compound, space group, system, theory, remark, result
pristine β-Si3N4(10-10), -, "O atom (in C5H7O2; bonded to C, and to Si of the surface; one of 2 alike) of reacted acetylacetone (enol) (split into C5H7O2 (on Si) and H (on N)), adsorbed at a surface density of 0.76 × 10¹⁴ per cm²", HSE06 ΔSCF on r²SCAN+rVV10 geometries, "not checked against measurements; other products may be lower; less sure, as electrons probably drifted into a level that the hole pulls down", core-level O 1s binding-energy shift (relative to O bonded to C in gaseous Hacac) 1.95 eV
SiH4 adsorbed on Si-terminated TaSi2(10-12) precovered with 6.5 I per nm², -, 1.53 nm² surface supercell, r²SCAN+rVV10//rev-vdW-DF2, "the search may have missed a lower arrangement of the layer; a rough estimate, and no saddle; the path's top lies elsewhere", "energy to press the molecule through the layer, relative to the gas 1.29 eV"
amorphous In-Zn oxide (In:Zn = 1:2), -, "O atom (bonded to 3 Zn; to 1 In and 3 Zn without the defect; 1.61 Å from the defect) at interstitial H (charge +1; as a hydroxyl; nearest metals Zn at 2.2 Å, In at 2.5 Å, In at 2.7 Å, Zn at 2.8 Å and Zn at 2.9 Å)", DFT (r2SCAN), "not checked against measurements; a learned potential made the glass; without the cell's charged background, about 0.2 eV higher per unit of positive charge; with the core hole its sign may differ", initial-state O 1s binding-energy shift (relative to its element's mean in the defect-free film) -0.44 eV; initial-state O 1s binding-energy shift (relative to the same atom without the defect) -0.27 eV
Ga2O3 in the amorphous phase, -, "O atom (bonded to 3 Ga; 1.69 Å from the defect) at interstitial H (charge -1; as a hydroxyl; nearest metals Ga at 2.4 Å, Ga at 2.5 Å, Ga at 2.7 Å, Ga at 2.7 Å and Ga at 2.8 Å)", DFT (r2SCAN), such values missed their lab check; a learned potential made the glass; metals trap two of the electrons, quadrupole coupling C_Q of ¹⁷O 3.85 MHz; field-gradient asymmetry η 0.43
the reaction N2H4* → NH2NH* + H* on Ru(0001) precovered with 1.9 chd per nm², -, "1.59 nm² cell, chd: 1,3-cyclohexadiene", r²SCAN+rVV10//rev-vdW-DF2, the same calculation in rev-vdW-DF2 missed its lab check on clean surfaces' barriers; any barrier to entering the layer is left out, energy of the transition state relative to the gas-phase reactant -0.44 eV
the aqueous cleavage of the Ge-O bond of GeF3-OSiH3 (a cluster model of SiGe's oxide) by HF, -, "3 further explicit waters, etchant at 1 mol/L, associative path", ωB97M-V/C-PCM//B3LYP-D4, this method missed its lab check; the change with temperature is unreliable, "log10 of the Eyring rate per bond in s⁻¹ (80 °C, 1 mol/L of etchant) 5.8"
m-ZrO2, -, "Sc(Zr)-Cl(O) associate, charge 0, on the O site with 3 Zr at 2.05 to 2.16 Å, atom: O with 3 Zr at 2.15 to 2.26 Å and 1 Sc at 2.20 Å, 2.2 Å from the defect", PBEsol ΔSCF on r²SCAN geometries, such values missed their lab check, core-level O 1s binding-energy shift (relative to the same site in the perfect crystal) -0.30 eV; core-level O 1s binding-energy shift (relative to the mean over O's sites in the perfect crystal) -0.08 eV
c-Si, -, "N(Si)-Au(Si) associate, spin-polarized, total moment 2 μB at charge state 0 and 1 μB at charge state -1", hybrid DFT (HSE06), the spin is unsure; such values missed their lab check, "relaxation energy (charge 0, from the geometry of charge -1) 0.17 eV; Huang Rhys factor (charge 0, from the geometry of charge -1) 11; effective phonon energy (charge 0, along the 0/-1 configuration coordinate) 15 meV; relaxation energy (charge -1, from the geometry of charge 0) 0.15 eV; Huang Rhys factor (charge -1, from the geometry of charge 0) 10; effective phonon energy (charge -1, along the 0/-1 configuration coordinate) 14 meV"
monoclinic HfO2, -, "Cu(i)-Sn(Hf) associate, charge +2, spin 1/2, about C1 symmetry, nucleus: O with 1 Cu at 1.90 Å and 3 Hf at 2.13 to 2.20 Å, 1.9 Å from the atom with the most spin", hybrid DFT (HSE06), -, isotropic ¹⁷O hyperfine coupling a -31.9 MHz; axial ¹⁷O hyperfine coupling b (A∥ = a + 2b) -16.1 MHz; quadrupole coupling eQVzz/h of ¹⁷O -3.23 MHz; field-gradient asymmetry η 0.49; net spin on the atom (in its Voronoi cell) 0.087 electrons; net s spin on the atom (in its PAW sphere) 0.004 electrons
a-InGaZnO (In:Ga:Zn = 5:1:6), -, "O atom (neighbours Zn at 2.01 Å (which has 5 O), Zn at 2.02 Å (4 O), Zn at 2.12 Å (4 O), In at 2.21 Å (5 O)), pristine, quenched model 7", LAK ΔSCF on r²SCAN geometries, not checked against measurements; a learned potential made the glass, core-level O 1s binding-energy shift (relative to its element's mean in the defect-free film) -0.20 eV
GaF3(01-12) with an extra GaF3 formula unit, -, "ligand transfer F* + Hacac → acac* + HF, which hands acac to the added Ga atom (originally bonded to 6 F), surface unit cell of 2.01 nm²", r²SCAN+rVV10, "this method missed its lab check on barriers; a bond has opened before the start, over an unknown barrier; a higher saddle may lie on the way; the barrier may be largely the molecule's release from another site; the product has a lower form", "overall barrier (largest rise from any state to a later one, desorption included) 1.66 eV"
α-quartz SiO2, -, "Ge(Si)-Al(Si) associate, spin-polarized, total moment 1 μB at charge state 0 and 0 μB at charge state -1", hybrid DFT (HSE06), such values missed their lab check, "relaxation energy (charge 0, from the geometry of charge -1) 0.81 eV; Huang Rhys factor (charge 0, from the geometry of charge -1) 18; effective phonon energy (charge 0, along the 0/-1 configuration coordinate) 31 meV; relaxation energy (charge -1, from the geometry of charge 0) 1.31 eV; Huang Rhys factor (charge -1, from the geometry of charge 0) 26; effective phonon energy (charge -1, along the 0/-1 configuration coordinate) 41 meV"
ZB GaAs, -, "Si(As)-Ga(As) associate, charge +1, spin 1, about Cs symmetry, nucleus: As with 4 Ga at 2.45 to 2.48 Å, 3.88 Å from the atom with the most spin, mean of 2 alike", hybrid DFT (HSE06), the ground state is unsure; the isotropic part lacks core polarization; in a test radical the isotropic part was over 25% off the all-electron value, principal ⁷⁵As hyperfine value (smallest in size) 2.45 MHz; principal ⁷⁵As hyperfine value (middle in size) 4.99 MHz; principal ⁷⁵As hyperfine value (largest in size) 26.4 MHz
hexagonal Ti, "P63/mmc, #194", "free-standing (0001) slab, 3.01 nm thick,, 13-layer slab at 300 K, current in the [11-20] direction, from site projections within atomic spheres", DFT (r2SCAN), "magnetic here, unlike the bulk, perhaps spuriously; functionals differ widely on its moments", share of the ballistic conductance (layer 7 from the top) 8.0 %; share of the ballistic conductance (layer 8 from the top) 8.1 %; share of the ballistic conductance (layer 9 from the top) 8.2 %; share of the ballistic conductance (layer 10 from the top) 7.4 %; share of the ballistic conductance (layer 11 from the top) 7.9 %; share of the ballistic conductance (layer 12 from the top) 7.2 %
clean GaP(110), -, "reaction As (adatom) + P (top layer) → As (top layer) + P (adatom) (an adatom's exchange into the top layer), 1.25 nm² cell", transition-state theory on RPBE//r²SCAN+rVV10, not checked against measurements, log10 of the rate constant of crossing the barrier in s⁻¹ (400 °C) 5.9; log10 of the rate constant of crossing the barrier in s⁻¹ (550 °C) 7.1; log10 of the rate constant of crossing the barrier in s⁻¹ (700 °C) 8.0
wurtzite AlN, "P63mc, #186", "V(N)-Ge(Al) associate, charge +1, spin 1/2, about Cs symmetry, nucleus: Al with 3 N at 1.86 to 1.87 Å, 3.14 Å from the atom with the most spin", r²SCAN on HSE06 geometries, -, quadrupole coupling eQVzz/h of ²⁷Al 17.2 MHz; net spin on the atom (in its Voronoi cell) 0.116 electrons
the reaction RhCl(PF3)2* → Rh(PF3)2* + Cl* on Rh(211) precovered with 7.9 CH3 per nm², -, 1.78 nm² cell, rev-vdW-DF2, "this method missed its lab check on clean surfaces' barriers; the barrier may be too high, as the path starts above the reactants' lowest state; the saddle has no imaginary mode on a rigid slab; the layer rearranges into a higher form than its reference, and a lower one may exist; the search may have missed a lower arrangement of the layer", energy of the transition state relative to the gas-phase reactant -0.34 eV
HCHO(a) → HCO(a) + H(a) on the Mo(110) surface with a preadsorbed chlorine density of 8.9 atoms/nm², -, 1.12 nm² surface supercell, optB88-vdW//rev-vdW-DF2, "not checked against measurements; the layer rearranges into a higher form than its reference, and a lower one may exist", reaction energy (each species adsorbed separately) -0.02 eV
D022 Al3Ti(112) / 7 atomic planes of N-terminated rock-salt TiN(111) / D022 Al3Ti(112) junction, -, "stack listed bottom to top, 3:10:3 surface unit cells, maximum strain 2.9%, twist between close-packed rows of successive crystals 28° then 28°, leads aligned", RPBE, the same calculation in r2SCAN missed its lab check; an idealized interface; a lower structure may exist, work of adhesion (between the TiN and the upper Al3Ti) 2.79 J/m²
oxidative attack of H2O2 on the Si–Si bond of the SiGeSn model cluster Si(SiH3)(SnH3)(OH)-SiH3 in aqueous solution, -, "extra explicit H2O: 3, etchant: 1 mol/L, reaction type: multistep oxidation", ωB97M-V/SMD//B3LYP-D4, this method missed its lab check; the change with temperature is unreliable, "Gibbs energy barrier at 80 °C (largest rise from the reactants or any minimum reached first) 124.7 kJ/mol; log10 of the Eyring rate per bond in s⁻¹ (80 °C, 1 mol/L of etchant) -5.6"
reaction Zr(N(CH3)2)3(Cp)* + H* → Zr(N(CH3)2)2(Cp)* + HN(CH3)2* on Al-terminated D023-ZrAl3(110), -, -, optB88-vdW//rev-vdW-DF2, "the same calculation in rev-vdW-DF2 missed its lab check; the saddle is only one stage's, and another may be higher; DFT didn't follow the whole path", activation barrier from the separately adsorbed reactants 1.20 eV
theta-Al2O3, -, "interstitial zirconium (Zr(i)) diffusion, path: the lowest for long-range travel along one line, charge +2", DFT (r2SCAN), a rival form or path lies close; not checked against measurements, migration volume (positive if pressure raises the barrier) -2.1 Å³; slope of the migration barrier with tensile biaxial strain in the (001) plane 203 meV/%; slope of the migration barrier with tensile strain under uniaxial stress along [100] 33 meV/%
non-crystalline Ga-Zn oxide of metal composition Ga:Zn = 1:5, -, "Zn atom (bonded to 4 O at 2.00 to 2.18 Å), pristine, quenched model 7", HSE06 on r²SCAN geometries, such values missed their lab check; a learned potential made the glass, quadrupole coupling C_Q of ⁶⁷Zn 27.6 MHz
gas-phase ion-pair formation e⁻ + NiCl2(NCMe) → NiCl2⁻ + MeCN⁺ + e⁻, -, NCMe: acetonitrile, CCSD(T)//ωB97X-D3(BJ), not checked against measurements, thermochemical threshold energy at 0 K 10.07 eV
F-43m BAs containing 5.7×10²⁰ cm⁻³ of Mg_B defects (1.56% of B sites), -, "periodic dopants in charge state q = 0, undoped lattice parameters from r2SCAN, w/o SOC", TASK on r²SCAN geometries, "the same calculation in HSE06 missed its lab check; the mass is rough, as the band is strongly mixed", optical effective mass of the holes 0.355 m_e; unscreened plasma energy 1.49 eV
F_i in a-Ga-Zn-O (Ga:Zn = 1:1), -, "site where it relaxes to a fluoride ion in the -1 charge state, d(F–Zn) = 2.07, 2.11, 2.27 Å, EF = EC, μ_F = ½E(F2)", DFT (r2SCAN), a learned potential made the glass; not checked against measurements; one site in one model, formation energy (charge -1) -3.50 eV
amorphous In-Ga oxide (In:Ga = 1:1), -, "Ga atom (bonded to 5 O; to 4 O without the defect; 3.53 Å from the defect) at an O vacancy (charge +2; the missing O was bonded to 1 In and 2 Ga; nearest metals In at 2.4 Å, Ga at 2.9 Å, In at 3.3 Å, Ga at 3.4 Å and Ga at 3.5 Å)", DFT (r2SCAN), "not checked against measurements; a learned potential made the glass; includes a lasting rearrangement of the glass; without the cell's charged background, about 0.2 eV higher per unit of positive charge; with the core hole its sign may differ", initial-state Ga 1s binding-energy shift (relative to its element's mean in the defect-free film) 0.37 eV; initial-state Ga 1s binding-energy shift (relative to the same atom without the defect) -0.05 eV
wurtzite GaN, P63mc, "Ca on Ga's site next to Fe on Ga's site, charge +1, spin 5/2, about Cs symmetry, nucleus: Ca with 4 N at 2.20 to 2.31 Å, part of the defect, 3.2 Å from the atom with the most spin", r²SCAN on HSE06 geometries, the ground state is unsure, quadrupole coupling eQVzz/h of ⁴³Ca -2.83 MHz; net spin on the atom (in its Voronoi cell) 0.036 electrons
amorphous In-Ga-Zn oxide (In:Ga:Zn = 3:2:1), -, "Zn atom (bonded to 5 O; 3.55 Å from the defect) at an O vacancy (charge 0; the missing O was bonded to 1 In and 2 Ga; nearest metals Ga at 1.5 Å, Ga at 1.7 Å, In at 2.7 Å, Ga at 3.3 Å and Zn at 3.6 Å)", DFT (r2SCAN), such values missed their lab check; a learned potential made the glass, quadrupole coupling C_Q of ⁶⁷Zn 25.4 MHz; field-gradient asymmetry η 0.74
"NO* → N* + O* on the Hf,N-terminated (100) face of HfN", -, -, r²SCAN+rVV10//rev-vdW-DF2, not checked against measurements, reaction energy (each species adsorbed separately) -1.56 eV
pristine GaP(110), -, "etch step *GaCl + Cl2(g) → *GaCl-Cl + Cl (on 1 P), where Cl is shared with Ga (Cl2 splitting its Cl-Cl bond; once the site has reacted with 1 Cl2), 1.25 nm² supercell", r²SCAN+rVV10, not checked against measurements, adsorption energy before reaction (negative if bound) -0.60 eV; reaction energy (from the separated reactants to the product) -2.17 eV
C2H2 adsorbed on Si-terminated Mo3Si(110) precovered with 11.8 N per nm², -, 1.35 nm² surface supercell, rev-vdW-DF2, "the surface itself rearranges; the layer rearranges into a higher form than its reference, and a lower one may exist; the layer has a lower arrangement that the search missed; may include a further rebuilding of the surface", shortest bond from adsorbate C to surface Si 1.82 Å; shortest bond from adsorbate C to surface Mo 2.24 Å; longest C-H bond length within the adsorbate 1.10 Å; C-C bond length within the adsorbate 1.36 Å